DFT results

According to rVV10, WMoS₂Se₂ (space group No. 187) has a conduction-band effective mass of 0.46 m_0.

At the GFN1-xTB (tight binding) level, InGa₅P₅Sb (space group No. 156) (+2.4% biaxial strain in the (0001) plane, other dimensions held) shows a strain energy per atom of 13.07 meV per atom and an average of the two in-plane principal stresses (tension taken as positive) of 3.459 GPa.

According to DFT (PBEsol), In₂Al₃As₅ (indium aluminum arsenide) (space group No. 160) has a polycrystalline transverse sound velocity of 2.703 km s⁻¹ and a θD from the mean sound velocity of 307.2 K.

At the hybrid DFT (HSE06) level, Cs₄Sn₄BrCl₁₁ (space group No. 6) shows a V/N of 33.9 Å³ per atom.